Calculated properties

| Formula | Space group | Case | Functional | Remark | Result |
|---|---|---|---|---|---|
| CaSi | Cmcm | 0.2 at.% excess Si | RPBE + transition-state theory with r2SCAN vibrations | the same calculation in r2SCAN missed its lab check on diffusion in compounds; a lower path may exist | local Arrhenius slope at 300 °C, as an activation energy, of the net-transport (not tracer) diffusivity of Ca in the a direction 0.91 eV; log10 D_Ca (cm²/s) at 100 °C, ∥ a, net transport, not tracer -18.0; log10 D_Ca (cm²/s) at 300 °C, ∥ a, net transport, not tracer -13.7; log10 D_Ca (cm²/s) at 400 °C, ∥ a, net transport, not tracer -12.5 |
| TaF5 adsorbed on β-Si3N4(0001) with 6.0 NH2 and 6.0 NH per nm² | - | coverage 0.67 per nm², intact | r2SCAN+rVV10 | - | Bader charge on the adsorbate (net, positive for electron loss) -0.20 e; adsorption-induced vacuum level shift 1.09 eV |